Simulation summary

Crystal & System & Method & Remark & Result \\
\hline
ZnMe2 adsorbed on hydroxylated wurtzite ZnO(0001), with 5.6 bridging OH per nm² & coverage 0.92 per nm², intact & r²SCAN+rVV10 & the slab has an unscreened polarization field; at best metastable, as a reacted form is lower in r2SCAN+rVV10; a bond of the surface opens & shortest bond from adsorbed Zn to substrate Zn 2.59 Å; length of the shortest adsorbate-to-surface C-Zn bond 2.28 Å; length of the shortest adsorbate-to-surface Zn-O bond 1.92 Å; largest Δd(Zn-C) on adsorption 0.142 Å; largest Δd(C-H) on adsorption 0.010 Å \\
ZnMe2 adsorbed on bare amorphous InGaZnO4 & coverage 0.86 per nm², intact & r²SCAN+rVV10 & one small patch, and a learned potential made the glass; at best metastable, as a reacted form is lower in r2SCAN+rVV10 & shortest bond from adsorbed Zn to substrate Zn 2.66 Å; length of the shortest adsorbate-to-surface C-Zn bond 2.13 Å; length of the shortest adsorbate-to-surface Zn-O bond 2.08 Å; largest Δd(Zn-C) on adsorption 0.181 Å \\